r²SCAN gives Ga_Si near the Si3N4/Al0.25Ga0.75N heterointerface on the polar faces (1.7 Å into the amorphous Si3N4 from interface 1, the metal face, (0001), of Al0.25Ga0.75N against Si3N4, at a site bonded to 4 N) (remark: one site in one model; shallow levels aren't counted) a stable charge with the Fermi level at the VBM of Al0.25Ga0.75N of 0.00 e and a stable charge with the Fermi level at the CBM of Al0.25Ga0.75N of -1 e.
PBEsol on HSE06 geometries predicts that N on O's site next to interstitial Li in β-Ga2O3 [C2/m] (charge +1, spin 1/2, on the O site with 3 Ga at a mean 1.87 Å, about C1 symmetry, nucleus: Ga with 3 O at 1.83 to 1.86 Å and 1 N at 1.89 Å, 1.89 Å from the atom with the most spin) has a quadrupole coupling eQVzz/h of ⁶⁹Ga of 18.1 MHz and a net spin on the atom (in its Voronoi cell) of 0.001 electrons.
LDA predicts that tetragonal (P42/nmc) ZrO2 (clamped to the polar phase's (011) plane at -3% biaxial strain, in its own lowest orientation) (remark: the same calculation in r2SCAN+rVV10 missed its lab check) has an energy relative to the polar Pca21 film of -33.8 meV per formula unit.
HSE06 gives Sn on Si's site next to interstitial Cu in diamond cubic Si [Fd-3m] (charge 0, spin 1/2, about C2v symmetry, nucleus: Si with 4 Si at 2.35 to 2.36 Å, 4.8 Å from the atom with the most spin, mean of 2 alike) (remark: probably depends on the cell's size) a net spin on the atom (in its Voronoi cell) of 0.030 electrons, a net s spin on the atom (in its PAW sphere) of 0.008 electrons and a net p spin on the atom (in its PAW sphere) of 0.008 electrons.
BEEF-vdW on rev-vdW-DF2 geometries gives an ordered monolayer of the carboxylic acid C5H10O2 (R-COOH → RCOO* + ½ H2, R = butyl) on clean ruthenium (10-10) surface (remark: this kind of calculation missed its lab check) a packing density with the lowest energy per molecule (out of 3.49 and 4.36) of 4.36 molecules/nm².
r²SCAN-D4/SMD//B3LYP-D4 predicts that anionic HF2⁻ etching of the In-O bond of the In(OH)2(H2O)-OZn(OH)(H2O)2 cluster (model of an In, Ga, Zn or Sn oxide, e.g. IGZO or ITO) in water (3 further explicit waters, etchant at 1 mol/L, an alternative to the lowest path found, a path on which the metal first binds the new group) (remark: this method missed its lab check; the metal has fewer neighbors than in many solids, so may react far more easily than its film; the metal may hold too few waters; ωB97M-V's barriers on metals are below measured ones; forms with a further bridge, which can be much lower, were left out) has a Gibbs energy barrier at 25 °C (largest rise from the reactants or any minimum reached first) of 30.8 kJ/mol.
optB88-vdW//rev-vdW-DF2 gives Al(C2H5)* dissociation to Al* + C2H5* on the Al-terminated (100) surface of NiAl (remark: this method puts whole depositions too far uphill) a reaction energy (each species adsorbed separately) of -0.28 eV.
HSE06 gives F on O's site next to S on O's site in α-quartz SiO2 [P3221] (charge 0, spin 1/2, about C1 symmetry, nucleus: O with 2 Si at 1.62 to 1.64 Å, 1.64 Å from the atom with the most spin) (remark: this charge is never the stable one) a net p spin on the atom (in its PAW sphere) of 0.046 electrons.
PBEsol on HSE06 geometries gives an O–O defect pair (O(i)–O(i)) in bixbyite Y2O3 (charge -1, spin 1/2, about C1 symmetry, nucleus: Y with 7 O at 2.26 to 2.36 Å, 2.26 Å from the atom with the most spin) (remark: this charge is never the stable one) a net spin on the atom (in its Voronoi cell) of -0.005 electrons.
PBEsol on rescaled r²SCAN geometries predicts that a self-supporting film (orientation (0001), thickness 1.08 nm) of Os [P6_3/mmc] (5 atomic layers, with 7.7 O atoms/nm² adsorbed in an ordered layer on the top face, 300 K, current along [1-100]) (remark: not checked against measurements) has a ballistic conductance per width (Fermi level shifted by -0.2 eV) of 16.6 G₀/nm, a ballistic conductance per width (Fermi level shifted by -0.1 eV) of 17.0 G₀/nm, a ballistic conductance per width (Fermi level shifted by +0.1 eV) of 16.8 G₀/nm and a ballistic conductance per width (Fermi level shifted by +0.2 eV) of 17.2 G₀/nm.
PBE0-D3(BJ)//ωB97X-D3(BJ) gives the gas-phase oxidative addition of HF to RhCl3 to form RhHCl3F (remark: the same calculation in ωB97M-V missed its lab check on activation energies; a ground state's spin is unsure; part of the path wasn't followed, so the barrier may be higher) an activation enthalpy at 298 K (from separated reactants, triplet path) of 147.4 kJ/mol.
r²SCAN predicts that the CuZn (111) surface [Pm-3m] (16.9 Å slab, with a stepped cut in a cell of 4.13 × 7.15 Å) (remark: may depend on the slab's thickness) has a work function of 4.42 eV.